First-principles data

Within DFT-r2SCAN, tetragonal K3Cu2MgF9 [P4/nbm, tetragonal] is found to have a lowest optical vibration at Γ in either order of 79 cm⁻¹ and a spin-phonon shift at Γ of 11 cm⁻¹.
Within DFT-r2SCAN, orthorhombic TiRuO4 [Cmmm, orthorhombic] is found to have a lowest optical vibration at Γ in either order of -99 cm⁻¹.
Within DFT-r2SCAN, tetragonal KCuF3 [I4/mcm, tetragonal] is found to have a lowest optical vibration at Γ in either order of 27 cm⁻¹ and a spin-phonon shift at Γ of 40 cm⁻¹.
hexagonal K3W2Cl9 [P6_3/m, hexagonal] was studied in r2SCAN+U+rVV10, where its lowest optical vibration at Γ in either order equals -17 cm⁻¹.